DFT results

DD-PBE0 on HSE06 geometries gives the (B(Al)–C(N)) defect complex in wurtzite aluminium nitride (charge 0, spin 1/2, about C1 symmetry, nucleus: N with 4 Al at 1.87 to 1.90 Å, 3.04 Å from the atom with the most spin) an a_iso(¹⁴N) of 6.55 MHz, a dipolar hyperfine coupling T of ¹⁴N (A∥ = A_iso + 2T) of 2.79 MHz, a ¹⁴N nuclear quadrupole coupling constant of 0.36 MHz and a N↑ − N↓ in the atom's Voronoi cell of 0.050 electrons.
r2SCAN on HSE06 geometries predicts that Fe on B's site in BN (space group F-43m) (charge 0, spin 5/2, about Td symmetry, nucleus: N with 4 B at 1.54 to 1.57 Å, 3.98 Å from the atom with the most spin, mean of 12 alike) (remark: in a test radical the isotropic part was over 25% off the all-electron value) has an a_iso(¹⁴N) of 0.98 MHz and a dipolar hyperfine coupling T of ¹⁴N (A∥ = A_iso + 2T) of 0.24 MHz.
DD-PBE0 on HSE06 geometries predicts that the (As(N)–As(N)) defect complex in wurtzite gallium mononitride (space group P63mc) (charge +1, spin 1/2, about Cs symmetry, nucleus: N with 4 Ga at 1.92 to 1.96 Å, 3.32 Å from the atom with the most spin, mean of 2 alike) has an a_iso(¹⁴N) of 10.2 MHz, a dipolar hyperfine coupling T of ¹⁴N (A∥ = A_iso + 2T) of 2.98 MHz, a ¹⁴N nuclear quadrupole coupling constant of 0.33 MHz and a N↑ − N↓ in the atom's Voronoi cell of 0.059 electrons.
r2SCAN on HSE06 geometries predicts that Os(Si) in beta-trisilicon tetranitride (charge +1, spin 1/2, about Cs symmetry, nucleus: N with 2 Si at 1.73 to 1.75 Å and 1 Os at 1.88 Å, 1.88 Å from the atom with the most spin, mean of 2 alike) (remark: in a test radical the isotropic part was over 25% off the all-electron value) has an a_iso(¹⁴N) of 8.62 MHz and a dipolar hyperfine coupling T of ¹⁴N (A∥ = A_iso + 2T) of 8.54 MHz.
r2SCAN on HSE06 geometries gives the (Nb(Hf)–N(i)) defect complex in monoclinic hafnium(IV) oxide (space group P21/c) (charge -1, spin 1/2, about C1 symmetry, nucleus: N with 1 O at 1.43 Å, 1 Nb at 2.10 Å and 2 Hf at 2.12 to 2.18 Å, part of the defect, 2.1 Å from the atom with the most spin) (remark: this charge is never the stable one; in a test radical the isotropic part was over 25% off the all-electron value) an a_iso(¹⁴N) of -1.63 MHz and a dipolar hyperfine coupling T of ¹⁴N (A∥ = A_iso + 2T) of 1.24 MHz.